Calculated properties

According to vdW-DF2, Bi substituting for Mn (site 1 of 2) in Cs2Mn3Se4 in Ibam (1 in 12) (remark: not the ground state) has a total magnetic moment per cell of 54 Bohr magnetons and a largest on-site spin moment of 4.274 Bohr magnetons. According to rVV10, a substitutional Nb impurity at the W site (Nb$_\text{W}$) (site 2 of 3) in ordered W$_{0.75}$Mo$_{0.25}$Se$_{0.75}$Te$_{1.25}$ in Cm (1 in 6) (remark: doubtful) has a total magnetic moment per cell of 0.412 Bohr magnetons and a largest on-site spin moment of 0.086 Bohr magnetons.